{"compound": "K2HgBi", "space_group": "I4/mmm", "method": "r2SCAN meta-GGA", "Js [T]": 0.00, "abs(P(EF)) [%]": 0.0}
{"compound": "Sr6Y2NiPt", "space_group": "Amm2", "method": "r2SCAN meta-GGA", "Js [T]": 0.00}
{"compound": "trigonal CaMn₂P₂", "space_group": "P-3m1", "method": "r2SCAN+rVV10", "Js [T]": 0.00, "energy of the lowest non-ferromagnetic order relative to the ferromagnetic state [meV per magnetic atom]": -416}
{"compound": "CaSmCuCoO6", "space_group": "Cm", "method": "r2SCAN meta-GGA", "remark": "4f moments left out", "Js [T]": 0.33, "energy of the lowest non-ferromagnetic order relative to the ferromagnetic state [meV per magnetic atom]": 41}
{"compound": "cubic iron mononitride", "space_group": "F-43m", "method": "r2SCAN meta-GGA", "Js [T]": 0.00, "energy of the lowest non-ferromagnetic order relative to the ferromagnetic state [meV per magnetic atom]": -261}